DFT results

[HSE06 hybrid DFT] rhombohedral YOF (R-3m), P on F's site: P off-site displacement, q = +4 = 2.10 Å